Calculated properties

According to r2SCAN+rVV10, the (001) surface plane of Cs₂CdGeTe₄ (#15) has a surface energy of 0.21 J/m². At the r2SCAN level, the (0001) surface plane of MgHfTeO₆ (#149) shows a surface energy of 1.55 J/m². According to r2SCAN, the (100) surface plane of Zn₂GeSiAs₄ (#82) has a surface energy of 0.84 J/m². At the r2SCAN+rVV10 level, the (114) surface plane of NaFeAlH₆ (#131) (ISPIN = 1) shows a surface energy of 0.46 J/m². According to PBEsol, the (110) surface of Sc2AlSi2 (P4/mbm) has a surface energy of 1.57 J/m². According to r2SCAN, the (100) surface plane of ScMnCo₂Si₂ (#11) has a surface energy of 2.15 J/m². At the r2SCAN+rVV10 level, the (110) surface of La3RuN4F (I4/mcm) shows a surface energy of 1.28 J/m². According to r2SCAN, the (100) surface plane of Mg₂GaSbN₄ (#82) has a surface energy of 2.64 J/m². According to r2SCAN, the (100) surface of Fe2Ni3Cu (Cmmm) has a surface energy of 2.23 J/m². At the r2SCAN level, the (111) surface plane of Ta₂Os₄ZnSn (#123) shows a surface energy of 2.81 J/m². According to r2SCAN, the (112̄0) surface plane of PtBe₄Al (#186) has a surface energy of 1.56 J/m². At the r2SCAN+rVV10 level, the (211̄) surface plane of monoclinic Y₂WO₆ shows a surface energy of 1.20 J/m². According to r2SCAN, the (011̄1) surface plane of Ba₂Mg₄Bi₃Sb (#156) has a surface energy of 0.49 J/m². At the r2SCAN level, the (02-21) surface of CaNd3Sc4Te8 (P-3m1) shows a surface energy of 0.76 J/m². According to r2SCAN, the (221) surface plane of W₃Tc (#225) has a surface energy of 3.46 J/m². According to r2SCAN+rVV10, the (101) surface plane of Sn₂Sb (#141) has a surface energy of 0.54 J/m².